According to optB86b-vdW, an antiparallel bilayer of boron phosphide on MoS2 sliding from AbA Ba to AbA Cb stacking (sites labeled bottom to top, uppercase for anions and lowercase for cations, strained to the same lattice parameter) (remark: not checked against measurements; this method probably binds layers somewhat too strongly) has an interlayer binding energy (in AbA Cb stacking) of 25.49 meV/Å², a sliding barrier (out of AbA Cb stacking) of 28.65 meV per unit cell, a sliding barrier per area (out of AbA Cb stacking) of 3.257 meV/Å² and a sliding barrier (out of AbA Ba stacking) of 0.31 meV per unit cell.
According to r2SCAN+rVV10, the band of the wag of CH2 bonded to C and N (mixed with the umbrella of CH3 bonded to C; 2 modes per cell) at the reacting site after the step O-H* + SiMe3(NEt2) → O-SiMe2(NEt2)* + CH4 on OH-terminated amorphous SiO2 (4.1 OH nm⁻²) (slab model with a cell area of 1.5 nm²) (remark: not checked against measurements; one small patch, and a learned potential made the glass; the product may have lower forms) has an infrared band strength per cell for out-of-plane polarisation of 6.3 km/mol.